formula, functional, remark, transition-state energy relative to the adsorbed reactant [eV]
decomposition of surface-bound RuH(PF2)2(PF3)2 to surface-bound Ru(PF2)2(PF3)2 and hydrogen adatom on Ru(0001), rev-vdW-DF2, this method missed its lab check; a bond is so stretched that an adsorbate may be little more than its pieces, 0.00